Calculated properties

- TiN(111) with a full layer of F in place of the next N layer, with adsorbed O2, adsorbed without dissociation, 1.08/nm²: rev-vdW-DF2 (remark: an idealized termination; a bond of the surface opens) shortest bond from adsorbate O to surface Ti 2.04 Å
- Si(110):H (1 H per top Si), etch step (*Si)SiF3 → *SiF + SiF2(g) (SiF2 leaving; once the site has reacted with 2 HF), lateral cell size: 1.25 nm²: r²SCAN+rVV10 (remark: this method missed its lab check on barriers; a lower path may exist) activation barrier 1.85 eV